Calculated properties

Within r²SCAN, a (121) slab of CaRuO<sub>4</sub> (space group Pbcn) is found to have a γ<sub>surf</sub> of 0.63 J/m2. Within r²SCAN, the (11-1) surface of NaBa17Cr12S36 (space group C2) is found to have a γ<sub>surf</sub> of 0.61 J/m2. Within r²SCAN, a (010) slab of Mg<sub>15</sub>SnTa<sub>8</sub>N<sub>24</sub> (space group P1) is found to have a γ<sub>surf</sub> of 0.94 J/m2. Within r²SCAN, a (111) slab of Zr<sub>2</sub>Co<sub>2</sub>In (space group P4/mbm) is found to have a γ<sub>surf</sub> of 1.88 J/m2. Within r2SCAN+D4, a (100) slab of AgTa<sub>2</sub>F<sub>12</sub> (space group P-1) is found to have a γ<sub>surf</sub> of 0.17 J/m2. A (20-21) slab of Y<sub>3</sub>In (space group P6<sub>3</sub>/mmc) was studied in GGA-PBEsol, where its γ<sub>surf</sub> equals 1.08 J/m2. Within r2SCAN+rVV10, the (010) surface of SrCaCu (space group Cmcm) is found to have a γ<sub>surf</sub> of 0.45 J/m2. Within r²SCAN, the (021) surface of HgCd7In16Br32 (space group C2/m) is found to have a γ<sub>surf</sub> of 0.12 J/m2. Within r2SCAN+rVV10, a (101) slab of ZrHg (space group P4/mmm) is found to have a γ<sub>surf</sub> of 1.61 J/m2. A (01-12) slab of Sm<sub>2</sub>(CN<sub>2</sub>)<sub>3</sub> (space group R-3c) was studied in r²SCAN, where its γ<sub>surf</sub> equals 0.51 J/m2. A (114) slab of Sr<sub>2</sub>Pd<sub>2</sub>Pt<sub>2</sub>P<sub>3</sub> (space group I-4m2) was studied in r²SCAN, where its γ<sub>surf</sub> equals 0.91 J/m2. Within r²SCAN, a (0001) slab of β-MoSi<sub>2</sub> (space group P6<sub>2</sub>22) is found to have a γ<sub>surf</sub> of 2.12 J/m2. Within r²SCAN, the (120) surface of AgCd2GaS4 (space group P2) is found to have a γ<sub>surf</sub> of 0.45 J/m2. A (110) slab of BiAl2Se4 (space group P4/nnc) was studied in r²SCAN, where its γ<sub>surf</sub> equals 0.30 J/m2. Within r²SCAN, the (100) surface of Rb16SrHg7F32 (space group P4/mmm) (remark: perhaps lowered by a distortion) is found to have a γ<sub>surf</sub> of 0.24 J/m2. A (20-21) slab of LaIr<sub>3</sub>Ge<sub>2</sub> (space group P6/mmm) was studied in r2SCAN+rVV10, where its γ<sub>surf</sub> equals 1.69 J/m2. A (010) slab of La<sub>2</sub>GaTe (space group Cmcm) was studied in r2SCAN+rVV10, where its γ<sub>surf</sub> equals 0.47 J/m2. A (211) slab of Hf<sub>2</sub>OsIr (space group Fm-3m) was studied in r2SCAN+rVV10, where its γ<sub>surf</sub> equals 2.45 J/m2. A (101) slab of BiScS<sub>2</sub> (space group P2<sub>1</sub>/m) was studied in r²SCAN, where its γ<sub>surf</sub> equals 0.41 J/m2. The (211) surface of Ga3AlP4 (space group I-42m) was studied in r²SCAN, where its γ<sub>surf</sub> equals 1.12 J/m2. Within r²SCAN, the (101) surface of NbMoN2 (space group Pmmn) is found to have a γ<sub>surf</sub> of 2.04 J/m2. A (201) slab of Pt<sub>3</sub>Ga (space group P4/mbm) was studied in r²SCAN, where its γ<sub>surf</sub> equals 1.78 J/m2. Within r²SCAN, the (221) surface of Ba3Sn5 (space group Cmcm) (remark: perhaps lowered by a distortion) is found to have a γ<sub>surf</sub> of 0.49 J/m2. Within r2SCAN+rVV10, a (01-12) slab of ZnSiBiSb (space group R3m) (remark: perhaps lowered by a distortion) is found to have a γ<sub>surf</sub> of 0.48 J/m2. A (010) slab of FeCo<sub>6</sub>Ga<sub>3</sub> (space group P2<sub>1</sub>/m) was studied in r²SCAN, where its γ<sub>surf</sub> equals 1.92 J/m2. Within r²SCAN, a (100) slab of Sr<sub>12</sub>Al<sub>14</sub>O<sub>33</sub> (space group I-4) is found to have a γ<sub>surf</sub> of 0.99 J/m2. Within r²SCAN, the (211) surface of L12 PdCu3 (space group Pm-3m) is found to have a γ<sub>surf</sub> of 1.76 J/m2. Within r²SCAN, the (001) surface of scheelite-type BaMoO4 (space group I41/a) is found to have a γ<sub>surf</sub> of 0.43 J/m2. A (101) slab of SrEr<sub>2</sub>Se<sub>4</sub> (space group Pnma) was studied in r2SCAN+rVV10, where its γ<sub>surf</sub> equals 0.83 J/m2. Within r²SCAN, the (01-1) surface of Ba3SrSb2O9 (space group P-1) (remark: may be polar) is found to have a γ<sub>surf</sub> of 1.07 J/m2. A (001) slab of CaLa<sub>2</sub>S<sub>2</sub>F<sub>4</sub> (space group I4/mmm) was studied in r²SCAN, where its γ<sub>surf</sub> equals 0.53 J/m2. Within r2SCAN+rVV10, the (-111) surface of InI2Br (space group P1) is found to have a γ<sub>surf</sub> of 0.21 J/m2.